Calculated properties

ScGaWO6 (P-31c) | hybrid DFT (HSE06) | lowest Γ-point phonon frequency excluding acoustic modes (imaginary reported as negative) 61.96 cm⁻¹
LuCuSn (P6_3mc, no. 186) | hybrid DFT (HSE06) | lowest Γ-point phonon frequency excluding acoustic modes (imaginary reported as negative) 89.80 cm⁻¹
GaAlAs2 (Pmm2) | PET-MAD-S 1.6 (machine-learned potential) | ΔHf -0.53 eV/atom
ordered Cd0.25Hg0.25Zn0.5S (P-42m, no. 111) | DFT (r2SCAN) | mh* (harmonic average over directions) 0.320 m_0
Hf3CO2 (I4/mmm, no. 139) | SevenNet-l3i5 (machine-learned potential) | lowest Γ-point phonon frequency excluding acoustic modes (imaginary reported as negative) 75.43 cm⁻¹
Sc4Au3Al (R-3m, no. 166), under an applied pressure of 3 GPa | DFT (r2SCAN) (remark: without LO-TO splitting) | highest phonon wavenumber at q = 0 (without LO–TO splitting) 296 cm⁻¹
MoN2F4 (P-1, no. 2) | PBEsol+SOC | maximum local spin moment 1.696 μB | magnitude of the largest atomic orbital magnetic moment 0.182 μB
In2SbSe (P4/mmm, no. 123), cell parameters taken from In2SbTe | HISS | lowest Γ-point phonon frequency excluding acoustic modes (imaginary reported as negative) -65.05 cm⁻¹
CaOsPtSi2 (I-4m2, no. 119) | DFT (r2SCAN) | volumetric mass density 9.454 g/cm^3 | mean distance to the closest neighbouring atom 2.559 angstrom | a-axis lattice constant 4.103 angstrom | lattice parameter c 10.05 angstrom | average Os-site bond length (4 nearest neighbors) 2.408 angstrom
NbTiB4 (P6/mmm) | r²SCAN+rVV10 | ρλ along the c-axis 8.867 10⁻¹⁶ Ω m²
BaCuGe3 (I4mm, no. 107) | vdW-DF2 | ΔHf -0.31 eV/atom
W5TaN6 (P3m1) | DFT (r2SCAN) | atomic volume 11.9 Å3/atom
LuSc2F9 (R-3, no. 148) | DFT (r2SCAN) | atomic volume 12.6 Å3/atom
FeSi-type PdAl, biaxially strained by +1% in the (001) plane | PET-MAD-S 1.6 (machine-learned potential) | atomic volume 14.6 Å3/atom
SrPbF6 (R-3, no. 148) | SG4 | VRH shear modulus G 8.79 GPa | modulus of elasticity (Hill average) 18.62 GPa | elastic tensor component C11 18.08 GPa | elastic tensor component C12 -5.92 GPa | elastic tensor component C13 6.47 GPa
ordered Cs0.5K0.5AlPb (P4mm, no. 99) | SCAN+rVV10 (remark: doubtful) | average DOS within approximately ±0.2 eV of the Fermi level 0.140 states/eV per atom